DFT results

We ran r²SCAN on SrYTi₂O₆ [Pmn2₁] and found that its elastic shear modulus is 92 GPa and its Young's modulus is 239 GPa.
When Hf₂BeGeTe [P6̄m2] is calculated with r²SCAN+rVV10, the elastic shear modulus is 88 GPa and the Young's modulus is 215 GPa.
We ran r²SCAN on anticotunnite Li₂O and found that its elastic shear modulus is 51 GPa and its Young's modulus is 126 GPa. In experiments on Li2O (Fm-3m), the Young's modulus is 140 GPa (ceramic).
We ran r²SCAN on corundum-type Ti₂O₃ [R3̄c] and found that its elastic shear modulus is 97 GPa and its Young's modulus is 255 GPa. When it is measured, the shear modulus is 94.5 GPa.